With DFT-PBEsol, we obtain for N incorporated on the O sublattice (N_O) in a sheet of O3Te (1 in 24) a substitution energy E_sub of 4.57 eV.

With vdW-DF-cx, we obtain for Zr incorporated on the Ta sublattice (Zr_Ta) (14-fold site) in SeTa2 (space group P4/nmm) (1 in 16) (remark: doubtful: it includes the strain energy of another functional's geometry) a substitution energy E_sub of 0.07 eV.

With HSE06+D3(BJ), we obtain for Sn incorporated on the Te sublattice (Sn_Te) in CdI2-type Te2Ti (1 in 18) (remark: doubtful: it includes the strain energy of another functional's geometry) a substitution energy E_sub of 1.83 eV.

With optB86b-vdW, we obtain for Se substituting for O (site 2 of 5) in K2N2O5 (space group P1) (1 in 20) (remark: doubtful: it includes the strain energy of another functional's geometry) a substitution energy E_sub of 2.49 eV.

With r2SCAN+SOC, we obtain for Mo incorporated on the Al sublattice (Mo_Al) (site 2 of 2) in D022 Al3Ti (1 in 27) (remark: doubtful: it includes the strain energy of another functional's geometry) a substitution energy E_sub of 1.35 eV.

Calculations on Sr incorporated on the K sublattice (Sr_K) in ordered Cs0.5K0.5O (space group C2/c) (1 in 8) with MACE-MPA-0 (machine-learned potential) yield a substitution energy E_sub of -1.79 eV.

With DFT-r2SCAN, we obtain for Ga incorporated on the Si sublattice (Ga_Si) in Hf5Si3 (space group P63/mcm) (1 in 12) a substitution energy E_sub of 0.61 eV.

Calculations on Cd substituting for Sn in Ca2SnO4 (space group Pbam) (1 in 4) with WC (remark: doubtful: it includes the strain energy of another functional's geometry) yield a substitution energy E_sub of 4.68 eV.

With r2SCAN+D3(BJ), we obtain for Bi incorporated on the Ge sublattice (Bi_Ge) in Cu2GeS2Te2Zn (space group Fmm2) (1 in 4) a substitution energy E_sub of 0.50 eV.

Calculations on Co incorporated on the Pd sublattice (Co_Pd) (next to 8 Mg, 1 Ni and 5 Pd) in Mg5NiPd4 (space group P4/mmm) (1 in 16) with r2SCAN+rVV10 (remark: doubtful: it includes the strain energy of another functional's geometry) yield a substitution energy E_sub of 2.18 eV.

Calculations on Au incorporated on the Zn sublattice (Au_Zn) (site 2 of 5) in Ca2NiZn7 (space group C222) (1 in 21) with MS0 (remark: doubtful: it includes the strain energy of another functional's geometry) yield a substitution energy E_sub of -0.63 eV.

Calculations on Ca incorporated on the Sr sublattice (Ca_Sr) in AgAl4Pt3Sr2 (space group P-4m2) (1 in 8) with PET-OMAD-S (machine-learned potential) yield a substitution energy E_sub of -0.15 eV.

With r2SCAN+rVV10, we obtain for Al incorporated on the Fe sublattice (Al_Fe) in FeIrV6 (space group Pm-3) (1 in 4) a substitution energy E_sub of -0.48 eV.

With MACE-MPA-0+D3(BJ) (machine-learned potential), we obtain for Hg incorporated on the Cu sublattice (Hg_Cu) in Cu2GeMnS4 (space group I-42m) (1 in 8) a substitution energy E_sub of 0.95 eV.

With r2SCAN+SOC, we obtain for Cl incorporated on the Se sublattice (Cl_Se) (3-fold site) in Mo6Se8Sr (space group R-3) (1 in 16) (remark: doubtful: it includes the strain energy of another functional's geometry) a substitution energy E_sub of -0.82 eV.

With DFT-r2SCAN, we obtain for Pb incorporated on the Li sublattice (Pb_Li) in ILiO3 (space group P3) (1 in 6) a substitution energy E_sub of 4.93 eV.

With BEEF-vdW, we obtain for Cs substituting for K in KNbO3 (space group Fd-3m) (1 in 8) (remark: doubtful: it includes the strain energy of another functional's geometry) a substitution energy E_sub of 0.47 eV.

Calculations on P incorporated on the S sublattice (P_S) in Lu2S2Te (space group Immm) (1 in 10) with DFT-PBEsol yield a substitution energy E_sub of 2.91 eV.

With DFT-r2SCAN, we obtain for C incorporated on the B sublattice (C_B) in tetragonal BCr2 (1 in 8) a substitution energy E_sub of 1.09 eV.

With DFT-PBEsol, we obtain for Mo incorporated on the Ti sublattice (Mo_Ti) in NbSnTi2 (space group P4/mmm) (1 in 16) a substitution energy E_sub of 0.58 eV.

With DFT-PBEsol, we obtain for Cl incorporated on the Br sublattice (Cl_Br) in AgBr6Fr2Lu (space group I4/mmm) (1 in 18) a substitution energy E_sub of -0.32 eV.

Calculations on Sb incorporated on the Se sublattice (Sb_Se) in SeSn3Te2 (space group P-3m1) (1 in 4) with DFT-HSE06 (remark: doubtful: it includes the strain energy of another functional's geometry) yield a substitution energy E_sub of 1.04 eV.

With DFT-r2SCAN, we obtain for Pb incorporated on the Ga sublattice (Pb_Ga) in CoGaRhZn (space group F-43m) (1 in 8) a substitution energy E_sub of 2.17 eV.

Calculations on Mo substituting for Ta in NaBi2TaO6 (space group R3) (1 in 4) with DFT-PBEsol yield a substitution energy E_sub of 3.74 eV.

With DFT-r2SCAN, we obtain for Ru incorporated on the Nb sublattice (Ru_Nb) in Nb4O5 (space group P42/nmc) (1 in 16) a substitution energy E_sub of 3.42 eV.

Calculations on H incorporated on the O sublattice (H_O) (1-fold site) in alpha-O5V2 (space group Pmmn) (1 in 20) with DFT-PBEsol yield a substitution energy E_sub of 3.01 eV.

Calculations on Sc incorporated on the Nb sublattice (Sc_Nb) in GaNb2Zn3 (space group R-3m) (1 in 8) with DFT-r2SCAN yield a substitution energy E_sub of -0.08 eV.

Calculations on Cu incorporated on the Al sublattice (Cu_Al) in sodalite-type Al6Ca4O13 (1 in 12) with DFT (LDA) (remark: doubtful: it includes the strain energy of another functional's geometry) yield a substitution energy E_sub of 7.31 eV.

With r2SCAN+D3(BJ)-ATM+SOC, we obtain for Ga incorporated on the Al sublattice (Ga_Al) (next to 1 As and 3 Sb) in Al3AsInSb3 (space group Amm2) (1 in 12) (remark: doubtful: it includes the strain energy of another functional's geometry) a substitution energy E_sub of 0.15 eV.

With WC, we obtain for Si incorporated on the As sublattice (Si_As) in AlAsB3P3 (space group Pm) (1 in 8) (remark: doubtful: it includes the strain energy of another functional's geometry) a substitution energy E_sub of 0.49 eV.

Calculations on Pd incorporated on the Cu sublattice (Pd_Cu) in CuRbTe3 (space group C2/c) (1 in 6) with DFT-PBEsol yield a substitution energy E_sub of -0.51 eV.

Calculations on Ga incorporated on the Si sublattice (Ga_Si) (site 5 of 6) in Si8Ti3V (space group C2) (1 in 24) with BEEF-vdW (remark: doubtful: it includes the strain energy of another functional's geometry) yield a substitution energy E_sub of 0.06 eV.